Simulation summary

## TlK$_{2}$RbBr$_{4}$ (space group P2/m, monoclinic), +1.2% isotropic strain within the (001) plane
PBEsol results
energy relative to the unstrained cell: 0.593 meV/atom
mean in-plane stress, positive in tension: 0.216 GPa

## SiSn (space group P6$_{3}$mc, hexagonal), +2% biaxial strain parallel to (0001), zero out-of-plane strain
PET-OMAD-S (machine-learned potential) results
energy relative to the unstrained cell: 8.871 meV/atom
mean in-plane stress, positive in tension: 2.552 GPa

## Ba2AgAuSb2 (space group Pc), -0.5% uniaxial strain along [100]
SevenNet-0 (machine-learned potential) results
energy relative to the unstrained cell: 0.077 meV/atom
uniaxial stress, positive in tension: -0.146 GPa

## Sc2AlN3 (space group P-3m1), -1.5% biaxial strain in the (0001) plane
SCAN results
energy relative to the unstrained cell: 8.850 meV/atom
mean in-plane stress, positive in tension: -9.109 GPa